Compound; Space group; Functional; Formation energy per atom [eV per atom]
CsOH·3H2O; P21/c; r2SCAN+rVV10; -1.22
ZnMg₂Sr; P4/nmm; r2SCAN meta-GGA; -0.10
La₃O₇As; C2/m; r2SCAN meta-GGA; -3.13
IrNb₂B₂; P4/mbm; r2SCAN meta-GGA; -0.74